First-principles data

| Compound | System | Method | Remark | Bond length F-Mo [Å] | Bond length F-Al (to the surface) [Å] | Height above the adsorbate-free surface's top heavy atom [Å] |
|---|---|---|---|---|---|---|
| Al2O3 (amorphous, 7.2 surface F per nm²) | F atom (in F6Mo; bonded to Mo, and to Al of the surface; one of 4 alike) of reacted MoF6 (turned into F6MoO (with O from the slab, on Al)), θ = 0.90 nm⁻² | r2SCAN+rVV10 | one small patch, and a learned potential made the glass; the surface is metastable, as it has a lower form; other products may be lower | 2.00 | 1.93 | -0.4 |